Within r2SCAN ΔSCF on r2SCAN+rVV10 geometries, a surface Cu atom (bonded to 9 Cu, and to N of the adsorbate; 0.2 Å above the adsorbate-free surface's top heavy atom; one of 2 alike) beside the adsorbed product of the step SiMe3* → SiMe2* + Me* (earlier: SiMe3(NMe2) dissociates at its bond to NMe2) on bare Cu(111) (coverage 1.14 per nm²) (remark: its lab check passed, but had no case like this; the product may have lower forms) is found to have a core-level Cu 2p3/2 binding energy (from the Fermi level, calibrated to one measured line) of 932.44 eV, a core-level Cu 2p3/2 binding-energy shift (relative to the substrate's own line) of -0.36 eV, an initial-state part of the Cu 2p3/2 shift (relative to the substrate's own line) of -0.27 eV and a final-state (screening) part of the Cu 2p3/2 shift (relative to the substrate's own line) of -0.09 eV.